First-principles data

r2SCAN run on monoclinic chromium niobium selenide (CrNb2Se4) (C2/m), (20-1) slab, outermost layer Se, subsurface Se and Nb finished: work function = 4.73 eV
r2SCAN run on Sc2AsSe (R-3m), (0001) surface, ending in half a plane of Se over Sc finished: work function = 4.42 eV